| Formula | Case | Theory | Remark | Segregation energy from an interstitial site in bulk Ru (negative if bound) [eV] |
|---|---|---|---|---|
| B at the Σ7 (21-30)[0001] symmetric tilt grain boundary in hcp Ru | substituting on the most compressed Ru site, one solute atom per 0.61 nm² | DFT-r2SCAN | this method missed its lab check | -1.08 |